{"compound": "Br₂Cl₄CsIrRb", "space_group": "I4̄m2, No. 119", "method": "MS-PBEl", "magnetic moment [μ_B/atom]": 0.11}
{"compound": "Al₄MnNi₂Ru", "space_group": "P4/mmm, No. 123", "method": "AM05", "magnetic moment [μ_B/atom]": 0.27}
{"compound": "Co2NiAg3", "space_group": "P3m1", "system": "-1% biaxial strain in the (0001) plane", "method": "r2SCAN meta-GGA", "magnetic moment [μ_B/atom]": 0.75}
{"compound": "BaF₆NaV", "space_group": "P312, No. 149", "system": "under biaxial strain of -0.5% in the (0001) plane", "method": "HSE06 hybrid DFT", "magnetic moment [μ_B/atom]": 0.22}
{"compound": "Re₃S₆Se₂V", "space_group": "P3m1, No. 156", "method": "HSEsol", "magnetic moment [μ_B/atom]": 0.31}
{"compound": "Ba₂F₆Fe", "space_group": "I4/mmm, No. 139", "system": "FM", "method": "HSE06 hybrid DFT", "magnetic moment [μ_B/atom]": 0.44}
{"compound": "GdKTe₄", "space_group": "P4/nbm, No. 125", "method": "r2SCAN meta-GGA", "magnetic moment [μ_B/atom]": 1.17}
{"compound": "VSnO2", "space_group": "R-3m", "method": "DFT (PBEsol)", "magnetic moment [μ_B/atom]": 0.46}